DFT results

1. AlCa2Cu2 in Immm, No. 71: r²SCAN formation energy -0.23 eV atom⁻¹
2. Ga16Ni3Sc4 in P4/mmm, No. 123: r²SCAN optical dielectric constant (real part, 633 nm) 0.71, imaginary part of the dielectric function at 633 nm 30
3. La8Ru2Zn in C2/m, No. 12: r²SCAN plasma energy 1.90 eV, Fermi velocity vF (rms) 2.18 ×10⁵ m/s, product of resistivity and mean free path 32.9 ×10⁻¹⁶ Ω m², lowest plasma frequency ωp 1.74 eV, ωp,max 2.09 eV, product of resistivity and electron mean free path along the most favourable axis 28.5 ×10⁻¹⁶ Ω m²
4. bcc Cr: r²SCAN compression modulus 108 GPa; vs measured: bulk modulus = 160.2 GPa
5. Cu2Ge3Sc2 in Cmcm, No. 63: r²SCAN ε2^inter(0.5 eV) 37, ε2^inter(0.75 eV) 29, ε2^inter(1 eV) 25, ε2^inter(1.25 eV) 25, ε2^inter(1.5 eV) 26, ε2^inter(2 eV) 22
6. FeIr in Pnma, No. 62, Mössbauer hyperfine parameters of 193Ir: r²SCAN Ir Mössbauer shift δ (w.r.t. Ir metal) 0.66 mm/s
7. CeGaO3 in Pnma, No. 62: r2SCAN+U depth of the other spin channel's band edge below the valence band maximum 2.67 eV, opposite-spin conduction band edge above the CBM 0.07 eV
8. Sc2Y in C2/m, No. 12: r²SCAN shortest Sc–Sc bond length 3.23 Å, minimum yttrium–scandium bond distance d_min 3.32 Å